First-principles data

PET-MAD-S 1.6 (machine-learned potential) predicts that CdPb$_{3}$Te$_{4}$ (No. 166) (-1.2% (0001) biaxial strain) has an average volume per atom of 32.9 Å³ per atom.
mTASK predicts that AsCl2F (No. 8) has a calculated smallest direct gap of 5.304 eV.
DFT-PBEsol gives CrFe$_{2}$ZnO$_{6}$ (No. 146) an electronic density of states near the Fermi level (within about 0.2 eV) of 0.565 states/eV per atom, a near-E$_{F}$ spin polarization of -96.21 % and a maximum local spin moment of 3.613 Bohr magnetons.
HSEsol gives Al$_{4}$Ga$_{2}$N$_{3}$P$_{3}$ (No. 8) (+2% (100) biaxial strain) a calculated smallest direct gap of 1.219 eV.